First-principles data

Formula  Space group  System  Method  Remark  Result
3R-tantalum(IV) sulfide  -  2D form, 1-layer-thick film  optB88-vdW  -  cleavage energy 0.4 J/m2
ordered Ge0.5Si2.5N4  Pm  neutral Si vacancy defect (site 2 of 5), cell size N_atoms = 28  PBE+D3(BJ)  doubtful: the moment doesn't fit the electron count, so bands are partly filled on this k-mesh  net spin moment of the cell 2.662 μB; largest spin moment on one atom 0.524 μB
Li2TaSbN4  C2/m  -  LDA  -  volume 10 Å³/atom
wurtz-stannite CdCu2SiSe4  -  -  MACE-MPA-0 (machine-learned potential)  -  volume 23 Å³/atom
PbRu3O8  Cmmm  neutral O interstitial, 24-atom host supercell, chemical potentials taken from the elemental phases  PBE  -  formation energy 1.6 eV
ReFe3  -  (0001) film, about 10 Å thick ({0001} on the underlying hexagonal axes), with Ru for the outermost Fe  PBE  doubtful  density of states within about 0.2 eV of the Fermi level 1.050 states/eV per atom
A15 Zr3Hg  -  neutral N interstitial, cell size N_atoms = 32  PBEsol  -  density of states within about 0.4 eV of the Fermi level 0.807 states/eV per atom
FeNbSe4  Cm  2D form, 5 ML  PBE+D3(BJ)  doubtful  work function 4.7 eV
rutile magnesium fluoride  P42/mnm  neutral Mg vacancy defect, cell size N_atoms = 24  PBE  -  mean outward shift of the defect site's first shell of neighbours 0.167 Å; largest shift of a host atom 0.187 Å
SrNi2As2  -  thin film exposing the (101) face, ~8 Å thick, indexed on the ordered crystal's axes, outermost As replaced by Sb  PW91  -  work function 4.4 eV
Cd2HgSeTe2  Imm2  -  Stillinger-Weber (force field)  -  lowest optical phonon at the zone centre (negative if imaginary) 54.88 cm⁻¹
GeBi2Se2Te2  -  neutral Ge vacancy defect in a sheet, 28-atom host supercell, chemical potentials taken from the elemental phases  PBE  -  formation energy 1.4 eV